First-principles data

At the isotropic Eliashberg theory in PBEsol level, rhombohedral SnAsTe3 (space group R3m) (remark: relaxed again to a c axis 7% shorter than its try's) shows an isotropic Eliashberg T_c of 2.3 K.

According to isotropic Eliashberg theory in r2SCAN, tetragonal Nb2Si (space group I4/mcm) has an isotropic Eliashberg T_c of 0.3 K.

At the isotropic Eliashberg theory in r2SCAN level, orthorhombic MgPd2In3 (space group Cmcm) shows an isotropic Eliashberg T_c of 0.0 K.

According to isotropic Eliashberg theory in r2SCAN, hexagonal Ag3Ga (space group P-6m2) has an isotropic Eliashberg T_c of 0.0 K.

According to isotropic Eliashberg theory in r2SCAN, MgPdIn4 (space group I4/mcm) has an isotropic Eliashberg T_c of 0.9 K.

At the isotropic Eliashberg theory in r2SCAN level, Nb2MoB2 (space group P4/mbm) shows an isotropic Eliashberg T_c of 0.0 K.

At the isotropic Eliashberg theory in r2SCAN level, orthorhombic Cu3Zn2Al (space group Cmmm) shows an isotropic Eliashberg T_c of 0.0 K.

At the isotropic Eliashberg theory in PBEsol level, orthorhombic Y2NiGaGe5 (space group Amm2) shows an isotropic Eliashberg T_c of 1.1 K.

At the isotropic Eliashberg theory in r2SCAN level, Tc2Si (space group Pnma) (spin-orbit: if heavy) shows an isotropic Eliashberg T_c of 7.3 K.

According to isotropic Eliashberg theory in r2SCAN, CaMg4Ga2 (space group P42/mnm) has an isotropic Eliashberg T_c of 1.4 K.

At the isotropic Eliashberg theory in r2SCAN level, Sc3Ni4As4 (space group Immm) shows an isotropic Eliashberg T_c of 0.0 K.

At the isotropic Eliashberg theory in r2SCAN level, rhombohedral Zr2Cu2Zn15 (space group R-3m) shows an isotropic Eliashberg T_c of 0.1 K.